DFT results

r²SCAN+rVV10 run on monoclinic NpSeBr9 (P2_1/m), 237Np Mössbauer spectroscopy finished: Np Mössbauer isomer shift with respect to NpAl2 = -20 mm/s
r²SCAN run on orthorhombic RbPtNp2S4 (Cmcm), 237Np Mössbauer spectroscopy finished: Np Mössbauer isomer shift with respect to NpAl2 = 19 mm/s
r²SCAN run on rhombohedral NaLi2NpBr6 (R3), 237Np Mössbauer spectroscopy finished: Np Mössbauer isomer shift with respect to NpAl2 = 29 mm/s
r²SCAN+rVV10 run on orthorhombic LiNpSbS4 (Imma), 237Np Mössbauer spectroscopy finished: Np Mössbauer isomer shift with respect to NpAl2 = -4 mm/s
r²SCAN+rVV10 run on monoclinic CsNaNpTe3 (P2_1/m), 237Np Mössbauer spectroscopy finished: Np Mössbauer isomer shift with respect to NpAl2 = 4 mm/s
r²SCAN run on rhombohedral Tl2U3NpO12 (R-3m), 237Np Mössbauer spectroscopy finished: Np Mössbauer isomer shift with respect to NpAl2 = -10 mm/s
r²SCAN run on monoclinic La2CrNpS6 (P2_1/c), 237Np Mössbauer spectroscopy finished: Np Mössbauer isomer shift with respect to NpAl2 = 14 mm/s
r²SCAN run on CeCu2NpO2S2 (P4mm), 237Np Mössbauer spectrum finished: Np Mössbauer isomer shift with respect to NpAl2 = 25 mm/s
r²SCAN run on rhombohedral Rb2NpW3O12 (R-3m), 237Np Mössbauer spectroscopy finished: Np Mössbauer isomer shift with respect to NpAl2 = -13 mm/s
r²SCAN run on Cs2RbNpF8 (I-4m2), 237Np Mössbauer spectrum finished: Np Mössbauer isomer shift with respect to NpAl2 = -35 mm/s
r²SCAN+rVV10 run on Np(PO4)F2 (Pmmn), 237Np Mössbauer spectrum finished: Np Mössbauer isomer shift with respect to NpAl2 = -37 mm/s
r²SCAN run on trigonal NaAgNpCl6 (P-31c), 237Np Mössbauer spectroscopy finished: Np Mössbauer isomer shift with respect to NpAl2 = -4 mm/s
r²SCAN+rVV10 run on Rb4LaNp3Se8 (R-3m), 237Np Mössbauer spectrum finished: Np Mössbauer isomer shift with respect to NpAl2 = 25 mm/s
r²SCAN run on MgThNpO6 (P-31c), 237Np Mössbauer spectrum finished: Np Mössbauer isomer shift with respect to NpAl2 = -63 mm/s
r²SCAN run on monoclinic NaNpO3 (Cc), 237Np Mössbauer spectroscopy finished: Np Mössbauer isomer shift with respect to NpAl2 = -35 mm/s
r²SCAN+rVV10 run on RbCdNpTe3 (P21/m), 237Np Mössbauer spectrum finished: Np Mössbauer isomer shift with respect to NpAl2 = 24 mm/s
r²SCAN run on monoclinic Na2CaNpBr8 (P2/m), 237Np Mössbauer spectroscopy finished: Np Mössbauer isomer shift with respect to NpAl2 = -1 mm/s
r²SCAN run on cubic Rb2LaNpO6 (Fm-3m), 237Np Mössbauer spectroscopy finished: Np Mössbauer isomer shift with respect to NpAl2 = -83 mm/s, e²qQ for Np = 0.00 mm/s
r²SCAN run on rhombohedral Cs2Mg3NpF12 (R-3m), 237Np Mössbauer spectroscopy finished: Np Mössbauer isomer shift with respect to NpAl2 = -5 mm/s
r²SCAN run on monoclinic LiIn2NpCl6 (C2/m), 237Np Mössbauer spectroscopy finished: Np Mössbauer isomer shift with respect to NpAl2 = 29 mm/s
r²SCAN run on monoclinic In3NpF7 (Cm), 237Np Mössbauer spectroscopy finished: Np Mössbauer isomer shift with respect to NpAl2 = -6 mm/s
r²SCAN run on monoclinic NpTi2O6 (C2/m), 237Np Mössbauer spectroscopy finished: Np Mössbauer isomer shift with respect to NpAl2 = -5 mm/s
r²SCAN run on trigonal RbKNpBr6 (P-31c), 237Np Mössbauer spectroscopy finished: Np Mössbauer isomer shift with respect to NpAl2 = -2 mm/s
r²SCAN run on Cs3Tl2NpF9 (P-3m1), 237Np Mössbauer spectrum finished: Np Mössbauer isomer shift with respect to NpAl2 = -6 mm/s